Calculated properties

Compound & System & Method & Remark & Result \\
\hline
SiO$_{2}$ on the Si$_{3}$N$_{4}$ substrate & N atom (bonded to 1 H at 1.03 Å and 3 Si at 1.81 to 2.06 Å; 4.8 Å from the defect's centre; 3.2 Å into the amorphous Si3N4 from the interface) at an N vacancy (charge +1; 5.8 Å into the amorphous Si3N4 from the interface) in a stack & PBEsol ΔSCF on HSE06 geometries & atoms' shifts narrowly missed their lab check; one small model of the interface; atoms move off their sites & defect-induced shift in the N 1s binding energy of the same atom 1.98 eV; initial-state N 1s binding energy shift relative to the same atom in the defect-free structure 2.59 eV; final-state term of ΔE$_{B}$(N 1s) relative to the same atom in the defect-free model -0.61 eV \\
a Si dangling bond (backed by one Ge, one O and one Si) with added F near the interface of HfO2/SiO2 on Si0.75Ge0.25(001) strained to Si & 0.6 Å into the Si0.75Ge0.25 from interface 1, the upper (001) face of Si0.75Ge0.25 against SiO2 & HISS & one site in one model; the site was built around H, so may be tight; a lower structure may be missing; not checked against measurements & passivation energy referenced to molecular F$_{2}$ (negative = exothermic, E$_{F}$ at mid-gap of Si$_{0.75}$Ge$_{0.25}$) -5.44 eV; passivation reaction energy (negative if exothermic) from HF, releasing 1/2 H2 (Fermi level at mid-gap of Si0.75Ge0.25) -2.40 eV \\
baddeleyite-type hafnium oxide & pair made of the O self-interstitial and the O self-interstitial, charge -1, spin 1/2, about C1 symmetry, nucleus: O with 3 Hf at 2.04 to 2.11 Å, 2.52 Å from the atom with the most spin & DD-PBE0 on HSE06 geometries & this charge is never the stable one & isotropic ¹⁷O HFCC -8.63 MHz; b(¹⁷O) in A∥ = a + 2b -5.25 MHz; ¹⁷O quadrupole coupling constant 1.17 MHz; net spin within the atom's Voronoi cell 0.029 electrons \\
[Bi(C$_{3}$H$_{4}$N$_{2}$)(H$_{2}$O)$_{7}$]³⁺ in aqueous solution & dodecahedral, singlet, ligand bound by 1 ring N, protonated at ring N; ligand, in any protonation state: pyrazole & B3LYP-D4/C-PCM with no outer waters & - & distance from the Bi center to the ligand's coordinated ring nitrogen 2.428 Å; length of the shortest Bi–OH₂ bond 2.490 Å; largest Bi–O$_{w}$ bond distance 2.623 Å \\